Simulation summary

When Rh6Zn5Sb in Immm, orthorhombic is calculated with r2SCAN meta-GGA, the V_zz at the Sb nucleus is -2.03 ×10²¹ V/m², the η of the EFG at Sb is 0.29, the magnitude of the Sb quadrupole coupling constant is 26.7 MHz and the Sb NQR frequency ν_NQR (highest line) is 7.88 MHz.

When Cs2SeBr4Cl2 in I4/mmm, tetragonal is calculated with r2SCAN+rVV10, the V_zz at the Br nucleus is 47.7 ×10²¹ V/m², the η of the EFG at Br is 0.02, the magnitude of the Br quadrupole coupling constant is 356 MHz, the Br NQR frequency ν_NQR (highest line) is 178 MHz, the V_zz at the Cl nucleus is 21.6 ×10²¹ V/m² and the η of the EFG at Cl is 0.00.

We ran r2SCAN+rVV10 on C5H6BrClN4 in C2/c, monoclinic and found that its V_zz at the Br nucleus is 78.9 ×10²¹ V/m², its η of the EFG at Br is 0.03, its magnitude of the Br quadrupole coupling constant is 589 MHz, its Br NQR frequency ν_NQR (highest line) is 294 MHz, its V_zz at the Cl nucleus is 34.7 ×10²¹ V/m² and its η of the EFG at Cl is 0.17.

We ran r2SCAN meta-GGA on Ca3CoIn3Sn2 in P-62m and found that its V_zz at the Sn nucleus is 3.76 ×10²¹ V/m² and its η of the EFG at Sn is 0.02.

When LaIrSn in P-62m is calculated with r2SCAN meta-GGA, the V_zz at the La nucleus is -8.35 ×10²¹ V/m², the η of the EFG at La is 0.97, the magnitude of the La quadrupole coupling constant is 41.6 MHz, the La NQR frequency ν_NQR (highest line) is 8.01 MHz, the V_zz at the Sn nucleus is -9.96 ×10²¹ V/m² and the η of the EFG at Sn is 0.14.

When Ca3NiAl3Si2 in P-62m, hexagonal is calculated with r2SCAN meta-GGA, the V_zz at the Ca nucleus is -0.74 ×10²¹ V/m², the η of the EFG at Ca is 0.29, the magnitude of the Ca quadrupole coupling constant is 0.731 MHz, the Ca NQR frequency ν_NQR (highest line) is 0.155 MHz, the V_zz at the Ni nucleus is 3.30 ×10²¹ V/m² and the η of the EFG at Ni is 0.00.

We ran r2SCAN meta-GGA on LaCoBN in P4/nmm, tetragonal and found that its V_zz at the La nucleus is 0.48 ×10²¹ V/m², its η of the EFG at La is 0.00, its magnitude of the La quadrupole coupling constant is 2.37 MHz, its La NQR frequency ν_NQR (highest line) is 0.509 MHz, its V_zz at the Co nucleus is 4.50 ×10²¹ V/m² and its η of the EFG at Co is 0.00.

We ran r2SCAN meta-GGA on K3PtO2 in Pnnm, orthorhombic and found that its V_zz at the O nucleus is -8.60 ×10²¹ V/m², its η of the EFG at O is 0.03, its magnitude of the O quadrupole coupling constant is 5.32 MHz and its O NQR frequency ν_NQR (highest line) is 1.60 MHz.

We ran r2SCAN meta-GGA on Ca6N3HI2 in P-3m1, trigonal and found that its V_zz at the H nucleus is 0.00 ×10²¹ V/m², its V_zz at the I nucleus is 26.4 ×10²¹ V/m², its η of the EFG at I is 0.00, its magnitude of the I quadrupole coupling constant is 439 MHz and its I NQR frequency ν_NQR (highest line) is 132 MHz.

We ran r2SCAN meta-GGA on Ca3Ru2Ga9 in Immm, orthorhombic and found that its V_zz at the Ru nucleus is -3.91 ×10²¹ V/m², its η of the EFG at Ru is 0.99, its magnitude of the Ru quadrupole coupling constant is 43.5 MHz and its Ru NQR frequency ν_NQR (highest line) is 11.5 MHz.

We ran r2SCAN+rVV10 on CsLi2SbS4 in I-42m, tetragonal and found that its V_zz at the S nucleus is 19.3 ×10²¹ V/m², its η of the EFG at S is 0.29, its magnitude of the S quadrupole coupling constant is 32.4 MHz and its S NQR frequency ν_NQR (highest line) is 16.4 MHz.

When Ba3Sr2Al5Sn in P-6m2 is calculated with r2SCAN meta-GGA, the V_zz at the Sr nucleus is 1.27 ×10²¹ V/m², the η of the EFG at Sr is 0.00, the magnitude of the Sr quadrupole coupling constant is 9.39 MHz, the Sr NQR frequency ν_NQR (highest line) is 1.56 MHz, the V_zz at the Sn nucleus is 8.59 ×10²¹ V/m² and the η of the EFG at Sn is 0.00.

We ran r2SCAN+rVV10 on NaAgMnTe3 in P2_1/m, monoclinic and found that its V_zz at the Mn nucleus is 0.99 ×10²¹ V/m², its η of the EFG at Mn is 0.74, its magnitude of the Mn quadrupole coupling constant is 7.93 MHz and its Mn NQR frequency ν_NQR (highest line) is 2.19 MHz.

We ran r2SCAN+rVV10 on LiH2PO2 in C2/m and found that its V_zz at the Li nucleus is 0.066 ×10²¹ V/m², its η of the EFG at Li is 0.42, its magnitude of the Li quadrupole coupling constant is 0.064 MHz, its Li NQR frequency ν_NQR (highest line) is 0.033 MHz, its V_zz at the H nucleus is 1.60 ×10²¹ V/m² and its η of the EFG at H is 0.01.

When Sr5PtAg2 in C2/c is calculated with r2SCAN meta-GGA, the V_zz at the Ag nucleus is -3.69 ×10²¹ V/m² and the η of the EFG at Ag is 0.63.

When Mo4SnGeC2 in P-6m2, hexagonal is calculated with r2SCAN meta-GGA, the V_zz at the C nucleus is 0.39 ×10²¹ V/m² and the η of the EFG at C is 0.00.

When Ba2Au3Sn4Bi in P-4m2, tetragonal is calculated with r2SCAN meta-GGA, the V_zz at the Ba nucleus is -3.23 ×10²¹ V/m², the η of the EFG at Ba is 0.37, the magnitude of the Ba quadrupole coupling constant is 18.5 MHz, the Ba NQR frequency ν_NQR (highest line) is 9.43 MHz, the V_zz at the Bi nucleus is -40.9 ×10²¹ V/m² and the η of the EFG at Bi is 0.00.

When YPd2In7 in I4/mmm, tetragonal is calculated with r2SCAN meta-GGA, the V_zz at the Y nucleus is -0.40 ×10²¹ V/m², the η of the EFG at Y is 0.00, the V_zz at the Pd nucleus is -1.68 ×10²¹ V/m², the η of the EFG at Pd is 0.00, the magnitude of the Pd quadrupole coupling constant is 26.8 MHz and the Pd NQR frequency ν_NQR (highest line) is 8.05 MHz.

We ran r2SCAN meta-GGA on Y3AgAu2Zn2In in Amm2, orthorhombic and found that its V_zz at the In nucleus is -8.50 ×10²¹ V/m², its η of the EFG at In is 0.13, its magnitude of the In quadrupole coupling constant is 159 MHz and its In NQR frequency ν_NQR (highest line) is 26.4 MHz.

When Mn2FeGeC in C2/m, monoclinic is calculated with r2SCAN meta-GGA, the V_zz at the Mn nucleus is -11.3 ×10²¹ V/m², the η of the EFG at Mn is 0.17, the magnitude of the Mn quadrupole coupling constant is 90.0 MHz, the Mn NQR frequency ν_NQR (highest line) is 26.9 MHz, the V_zz at the Fe nucleus is -11.2 ×10²¹ V/m² and the η of the EFG at Fe is 0.33.

We ran r2SCAN+rVV10 on NaAg5Cl8 in I-4, tetragonal and found that its V_zz at the Na nucleus is 1.14 ×10²¹ V/m², its η of the EFG at Na is 0.00, its magnitude of the Na quadrupole coupling constant is 2.87 MHz and its Na NQR frequency ν_NQR (highest line) is 1.44 MHz.

When Ra2AmWO6 in Fm-3m, cubic is calculated with r2SCAN+U, the V_zz at the Ra nucleus is -0.07 ×10²¹ V/m², the η of the EFG at Ra is 0.00, the V_zz at the W nucleus is -0.22 ×10²¹ V/m², the η of the EFG at W is 0.00, the V_zz at the O nucleus is 0.52 ×10²¹ V/m² and the η of the EFG at O is 0.02.

When BaCeTi2O5 in P4/mmm, tetragonal is calculated with r2SCAN+U, the V_zz at the Ba nucleus is 5.27 ×10²¹ V/m², the η of the EFG at Ba is 0.00, the magnitude of the Ba quadrupole coupling constant is 30.1 MHz, the Ba NQR frequency ν_NQR (highest line) is 15.0 MHz, the V_zz at the Ti nucleus is 2.68 ×10²¹ V/m² and the η of the EFG at Ti is 0.00.

When TaPdTe2 in P2_1/c, monoclinic is calculated with r2SCAN+rVV10, the V_zz at the Pd nucleus is 5.68 ×10²¹ V/m², the η of the EFG at Pd is 0.38, the magnitude of the Pd quadrupole coupling constant is 90.6 MHz, the Pd NQR frequency ν_NQR (highest line) is 26.5 MHz, the V_zz at the Ta nucleus is 12.7 ×10²¹ V/m² and the η of the EFG at Ta is 0.57.